First-principles data

* Ba2CdAs2 (space group Cmc2_1, no. 36): r²SCANh theoretical Eg (direct) 1.18 eV, ρ 5.44 g/cm^3